DFT results

hydroxylated rutile SnO2(110), with 4.7 terminal OH and 4.7 bridging OH per nm², (dimethylamino)trimethylsilane adsorbed, lateral cell area: 1.29 nm²; r²SCAN+rVV10 (remark: a lower, reacted state exists; sensitive to the slab's thickness); shortest distance from the molecule's N to the surface's H: 1.76 Å; net Bader charge of the adsorbed molecule: 0.07 e
amorphous In-Ga-Zn oxide (In:Ga:Zn = 5:1:3), O atom (bonded to 3 In and 1 Zn; 2.98 Å from the defect) at interstitial H (charge -1; as H on metal; nearest metals Zn at 1.7 Å, In at 2.0 Å, In at 3.0 Å, Zn at 3.1 Å and In at 3.5 Å); r²SCAN (remark: such values missed their lab check; a learned potential made the glass; usually not the lowest form at this charge); quadrupole coupling C_Q of ¹⁷O: -3.68 MHz; field-gradient asymmetry η: 0.40
excess Ga atom in non-crystalline Al2O3, ensemble mean over amorphous models, lowest-energy site in each; r²SCAN (remark: not checked against measurements; a learned potential made the glass; charge or spin leaves the guest in some cells); transition level above valence band (+1/0): 3.95 eV
gas-phase dissociative electron attachment e⁻ + As(NMe2)3 → As(NMe2)2⁻ + NMe2; PBE0-D3(BJ)//ωB97X-D3(BJ) (remark: not checked against measurements); thermochemical threshold energy at 0 K: 1.53 eV
tantalum disilicide (TaSi2) (space group P6222), Ta-site Sc at a (0001) planar stacking fault (SF), 1/6[2-1-10] translation across the fault plane; r²SCAN (remark: not checked against measurements); segregation energy (on the site nearest the fault plane, negative if bound): 0.170 eV; segregation energy (on the lowest site near the fault, negative if bound): 0.115 eV; change in the fault energy per 1% of sites (estimated for a dilute random solution): 5.4 mJ/m²
one Ag atom on free-standing intact monolayer h-BN under 4% biaxial tension; RPBE on r²SCAN+rVV10 geometries (remark: the same calculation in r2SCAN+rVV10 missed its lab check); binding energy (at its deepest site, against the free atom, positive if bound): -0.20 eV; energy relative to the free atom (at the transition state for passing through): 8.25 eV
Ti on B's site in free-standing monolayer h-BN; r²SCAN+rVV10 (remark: depends on the cell's size; not checked against measurements); formation energy when neutral (from hcp Ti and α-B): 3.47 eV
amorphous WO3 with 4.1 OH per nm² (a model of tungsten's native oxide), reaction O-H* + RuO4 → O-RuO3(OH)*, 1.46 nm² cell; r²SCAN+rVV10 (remark: one patch of a glass that a learned potential made); Bader charge of the reacting H atom at the transition state: 0.66 e; Bader charge of the reacting Ru atom at the transition state: 2.43 e